{"compound": "cubic ZrO2 (110) deposited on cubic InP (110)", "method": "r2SCAN+rVV10", "work of separation [J/m²]": 0.781, "shortest distance across [Å]": 2.08, "interface dipole [eV]": -1.61}
{"compound": "P4/mmm TlAlF4(001) on I41/a CaWO4(001)", "method": "r2SCAN+rVV10", "work of separation [J/m²]": 0.194, "shortest distance across [Å]": 3.09, "interface dipole [eV]": -0.306}
{"compound": "P42/mnm MoO2(101) on Pca21 HfO2(210)", "method": "r2SCAN+rVV10", "shortest distance across [Å]": 2.05, "interface dipole [eV]": -0.390}
{"compound": "cubic Ni3Ge (110) deposited on cubic K2SnCl6 (110)", "method": "r2SCAN+rVV10", "remark": "this method failed a lab check: work of separation", "work of separation [J/m²]": 1.57}
{"compound": "cubic VN (100) deposited on hexagonal LaZn5 (10-10)", "method": "r2SCAN+rVV10", "work of separation [J/m²]": 1.69, "shortest distance across [Å]": 2.49, "contact potential [eV]": 0.586}
{"compound": "rhombohedral RbTmS2 (10-11)/cubic PrN (100) stack, lattice match 2", "method": "r2SCAN+rVV10 with HSE06 band edges", "remark": "4f levels left out", "valence offset (film less substrate) [eV]": -2.32, "conduction offset (film less substrate) [eV]": 0.445}
{"compound": "Ba3Zr2O7", "space_group": "I4/mmm", "system": "partner: Ag(111), face: (0 0 1)", "method": "DFT-r2SCAN", "work of adhesion to Ag(111) by r2SCAN [J/m²]": 0.31, "wetting ratio with Ag(111) by r2SCAN": 0.17, "energy of the interface with Ag(111) by r2SCAN [J/m²]": 1.18}
{"compound": "tetragonal CdSnP2 (110) with a hexagonal MoP (10-10) overlayer", "method": "r2SCAN+rVV10 with HSE06 band edges", "remark": "this method failed a lab check: a barrier's change between two metals on one substrate", "electron barrier [eV]": 0.122, "hole barrier [eV]": 1.08}
{"compound": "Pnma MoO3(100) on R-3m Bi2Te2Se(0001)", "method": "r2SCAN+rVV10 with HSE06 band edges", "valence offset (film less substrate) [eV]": -2.40, "conduction offset (film less substrate) [eV]": 0.505}
{"compound": "P4/mmm TiAl(110) on Fm-3m RbCl(100)", "method": "r2SCAN+rVV10", "remark": "this method failed a lab check: work of separation", "work of separation [J/m²]": 0.303}
{"compound": "Mo(110) on InTaO4(−111) (wolframite structure)", "method": "r2SCAN+rVV10 with HSE06 band edges", "electron barrier [eV]": 1.82}
{"compound": "AlFe3Mn4", "space_group": "R-3m", "method": "DFT-r2SCAN", "energy of formation [eV per atom]": 0.05}
{"compound": "hexagonal WC (10-10) deposited on cubic FeCo (110)", "method": "r2SCAN+rVV10", "work of separation [J/m²]": 4.97, "shortest distance across [Å]": 1.88, "contact potential [eV]": 0.387}
{"compound": "cubic HoTe (100) deposited on cubic MnO (100)", "method": "r2SCAN+rVV10", "shortest distance across [Å]": 2.30, "interface dipole [eV]": 1.12}
{"compound": "rhombohedral ZnGeO3 (0001)/hexagonal MoSe2 (0001) stack", "method": "r2SCAN+rVV10 with HSE06 band edges", "valence offset (film less substrate) [eV]": -2.02, "conduction offset (film less substrate) [eV]": 1.04}
{"compound": "rhombohedral perovskite PrAlO3 (10-11)/rhombohedral Al2O3 (01-12) stack, lattice match 2", "method": "r2SCAN+rVV10 with HSE06 band edges", "remark": "4f levels left out", "valence offset (film less substrate) [eV]": -1.06, "conduction offset (film less substrate) [eV]": -3.81}
{"compound": "Ir(111) on La2O3(0001) (A-type sesquioxide structure)", "method": "r2SCAN+rVV10", "spacing [Å]": 2.26}
{"compound": "hexagonal MoP (0001) deposited on orthorhombic PdS2 (001)", "method": "r2SCAN+rVV10", "remark": "this method failed a lab check: work of separation", "work of separation [J/m²]": 3.93}
{"compound": "cubic YN (100) with a face-centered cubic Pt (111) overlayer", "method": "r2SCAN+rVV10 with HSE06 band edges", "remark": "this method failed a lab check: a barrier's change between two metals on one substrate", "electron barrier [eV]": 0.160, "hole barrier [eV]": 0.905}
{"compound": "P63/mmc V2AlC(0001) on P63/mmc PtSb(10-10), fit 3", "method": "r2SCAN+rVV10", "work of separation [J/m²]": 3.27, "shortest distance across [Å]": 2.51, "contact potential [eV]": 0.223}
{"compound": "orthorhombic Si2N2O (100) with a Cu3Au-type NbIr3 (111) overlayer", "method": "r2SCAN+rVV10 with HSE06 band edges", "remark": "this method failed a lab check: a barrier's change between two metals on one substrate", "electron barrier [eV]": 4.39, "hole barrier [eV]": 2.26}
{"compound": "NaCl-type TbAs (100) deposited on cubic CaO (100)", "method": "r2SCAN+rVV10", "shortest distance across [Å]": 2.24, "interface dipole [eV]": 1.72}
{"compound": "rhombohedral Sb2Te2Se (0001)/tetragonal GeO2 (100) stack", "method": "r2SCAN+rVV10 with HSE06 band edges", "valence offset (film less substrate) [eV]": 4.10, "conduction offset (film less substrate) [eV]": 0.562}
{"compound": "tetragonal Sn (110) deposited on tetragonal KInTe2 (110), lattice match 2", "method": "r2SCAN+rVV10", "remark": "this method failed a lab check: work of separation", "work of separation [J/m²]": 0.258}
{"compound": "hexagonal MoTe2 (0001) deposited on cubic ZnGa2O4 (111)", "method": "r2SCAN+rVV10", "work of separation [J/m²]": 0.775, "shortest distance across [Å]": 2.87, "interface dipole [eV]": -0.729}
{"compound": "cubic SiGe (110) deposited on cubic perovskite RbCaF3 (110)", "method": "r2SCAN+rVV10", "work of separation [J/m²]": 0.955, "shortest distance across [Å]": 1.70, "interface dipole [eV]": 1.80}
{"compound": "Tm on CdTe(110)", "method": "DFT-r2SCAN", "interface energy [J/m²]": -1.93}
{"compound": "monolayer SnS stacked on monolayer WTeS", "method": "r2SCAN+rVV10", "binding energy [meV/Å²]": 19.5, "spacing [Å]": 3.27, "interface dipole [eV]": -0.150}
{"compound": "AuRh on amorphous HfO2", "method": "DFT-r2SCAN", "remark": "a learned potential made the glass", "work function of the parted electrode [eV]": 5.01, "unrelaxed work of separation [J/m²]": 0.816}
{"compound": "R-3m RbNdS2(0001) on P-3m1 SnS2(0001)", "method": "r2SCAN+rVV10 with HSE06 band edges", "remark": "4f levels left out", "valence offset (film less substrate) [eV]": 1.75, "conduction offset (film less substrate) [eV]": 2.54}
{"compound": "cubic ZnSe (110)/tetragonal Zn3P2 (100) stack, lattice match 2", "method": "r2SCAN+rVV10 with HSE06 band edges", "valence offset (film less substrate) [eV]": -0.925, "conduction offset (film less substrate) [eV]": 0.245}
{"compound": "hexagonal MoTe2 (0001) deposited on M-LiTa3O8 (11-1)", "method": "r2SCAN+rVV10", "work of separation [J/m²]": 0.328, "shortest distance across [Å]": 3.01, "interface dipole [eV]": -0.0630}